According to r²SCAN, Co₆Zn₂CdSi₃ (Cmmm, #65) has a bulk modulus of 193 GPa.
According to optB86b-vdW, Al substituting for B in MnB2 (P6/mmm) (1 in 16) has a density of states within about 0.4 eV of the Fermi level of 0.316 states/eV per atom, a spin polarisation near the Fermi level of 5.42 %, a net spin moment of the cell of 0.350 μB and a largest spin moment on one atom of 2.156 μB.
At the r²SCAN level, the (001) facet of tetragonal CsO₂ (17.9 Å thick film) shows a work function of 4.33 eV.
According to r²SCAN, a neutral magnesium vacancy defect in BaCa₆Mg₂ (P4/mmm, #123) (36-site supercell) has a largest shift of a host atom of 0.337 Å.
At the HSE06 level, the (001) facet of ScZrCoSi₂ (C2/m, #12) (8.2 Å thick film) shows a work function of 3.41 eV.
According to PBEsol, Rb₂Ag₂CdHgSe₄ (C222, #21) has a longitudinal speed of sound in a polycrystal of 2.618 km/s, a transverse speed of sound in a polycrystal of 1.345 km/s and an elastic Debye temperature of 150.5 K.
According to r²SCAN+rVV10, scandium at the niobium position in NbAu₂ (P6/mmm, #191) (substituted fraction x = 1/9) (remark: doubtful) has a substitution energy of -1.77 eV.
At the r²SCAN level, AgZn₂Ga (P4/mmm, #123) (remark: doubtful) shows a mean Fermi velocity of 10.59 10⁵ m/s.
At the TM level, ScInAlN₃ (C2/c, #15) shows a hole mass (harmonic mean over directions) of 0.608 m_e.
According to HSE06, the (010) facet of Pb₄SnSTe₄ (Cm, #8) (4.6 Å thick film) has a calculated smallest direct gap of 1.643 eV.
According to r²SCAN, Sc5PBi3As (Imm2) has a density of states within about 0.4 eV of the Fermi level of 0.215 states/eV per atom and an energy of mixing from Sc5PBi4 and Sc5PAs4 in the Immm structure of 15.53 meV/atom.
At the MS-B86bl level, the (11-20) surface of Rb3K2AgSb2 (R-3m) (9.1 Å film) shows an electron affinity of 2.11 eV.
According to HSE06, the (110) surface of Ru2IrSi3 (P4/mmm) (4.2 Å film) has a work function of 4.96 eV.
According to r²SCAN, the (101) surface of ZrVAg (P4/nmm) (11.8 Å film) has a density of states within about 0.2 eV of the Fermi level of 0.964 states/eV per atom.
According to optB88-vdW, the (110) facet of La₂InGa (P4/mmm, #123) (10.7 Å thick film) has a density of states within about 0.2 eV of the Fermi level of 0.906 states/eV per atom.
According to MACE-MPA-0 (machine-learned potential), a neutral silver vacancy defect in Au₂AgAlTe₄ (I4̄2m, #121) (32-atom cell, chemical potentials of the pure elements) has a defect formation energy of 0.64 eV.